Crystal & Symmetry & System & Functional & Result \\
\hline
ordered Ta₀.₂₅Nb₀.₇₅VO₅ & Pm, #6 & - & r2SCAN+rVV10 & average volume per atom 16 Å³/atom \\
Hf₃CP & Cmcm, #63 & - & r2SCAN meta-GGA & ρ 12.10 g/cm³; decomposition energy (negative if stable) -23 meV/atom; E_coh per atom 7.15 eV atom⁻¹; density of states at the Fermi energy 0.34 per eV per atom \\
Ba₂NbN₃ & C2/c, #15 & - & r2SCAN meta-GGA & average volume per atom 20 Å³/atom \\
CaZn2As2 & P-3m1 & - & r2SCAN+rVV10 & net spin moment 0.0 μB/atom \\
Hf₂In(103) surface & I4/mcm, #140 & - & r2SCAN+rVV10 & surface energy γ 1.8 J/m^2 \\
CaNi₄B₄ & P4₂/n, #86 & - & r2SCAN meta-GGA & computed band-gap energy 0.0 eV \\
defect chalcopyrite zinc thiogallate & - & start: r²SCAN & GW (G0W0 from r2SCAN) & computed band-gap energy 4.0 eV \\
Y₃Ag & Pnma, #62 & - & r2SCAN meta-GGA & bulk modulus B 47 GPa \\
bismuth arsenate & I4₁/a, #88 & - & QSGW with the vertex & E_g (QSGW with vertex corrections) 5.44 eV; minimum vertical gap E_g,dir at the vertex-corrected QSGW level 5.59 eV \\
β-Mn₃Al₉Si & - & - & r2SCAN, from the Fermi surface & average plasma frequency 3.53 eV \\
Cu₂HgSiSe₂S₂ & C2, #5 & - & HSE06 hybrid DFT & computed band-gap energy 1.2 eV \\
Sn₁₅MoTe₁₆ & Im3̄m, #229 & - & r2SCAN+rVV10 & E_f -0.2 eV atom⁻¹ \\